Computed values

When NaPd3B (#191) is calculated with DFT-r2SCAN, the net moment is 0.00 μB/atom.
We ran DFT-PBE on LiAlSi2O6 (C2/c) and found that its net moment is 0.00 μB/atom.